Ag₂Br₄Pb in C2/m, no. 12 (+1.5% (010) biaxial strain, out-of-plane dimension fixed) was studied in TASK, where its computed Eg (direct) equals 3.889 eV. α-germanium nitride (+3.6% equibiaxial strain in (112̄0)) was studied in HSE06, where its computed Eg (direct) equals 3.364 eV. Within evGW0@r²SCAN, Be₂MgS₄Zn in P4̄2m, no. 111 (+2% (001) biaxial strain, out-of-plane dimension fixed) is found to have a computed Eg (direct) of 5.002 eV. Within DD-RSH-CAM, Ac₂MgO₄ in I4/mmm, no. 139 is found to have a computed Eg (direct) of 5.270 eV. O₄PtTi in I4₁md, no. 109 (at the lattice parameters of SnPtO₄) was studied in vdW-DF2, where its computed Eg (direct) equals 0.582 eV. Within HSE06, BrI₄K₅ in I4/mmm, no. 139 is found to have a computed Eg (direct) of 4.908 eV. Within r²SCAN0, SiGe in P3m1 is found to have a computed Eg (direct) of 1.979 eV. GeO₈Zr₃ in I4̄2m, no. 121 was studied in MS0, where its computed Eg (direct) equals 4.808 eV. BiGaO₃ in R3c, no. 161 (at the lattice parameters of BiAlO₃) was studied in HSE06, where its computed Eg (direct) equals 4.307 eV. Within HSE06, cobalt sulfarsenide (CoAsS) in P2₁3, no. 198 (at the lattice parameters of RhAsS) is found to have a computed Eg (direct) of 2.002 eV. Within TM, ScGaAl2N4 in Cmmm (+1.5% uniaxial strain along [100], other dimensions held) is found to have a computed Eg (direct) of 2.303 eV. Li2TlPO4 in I-42m was studied in HSE06, where its computed Eg (direct) equals 4.580 eV.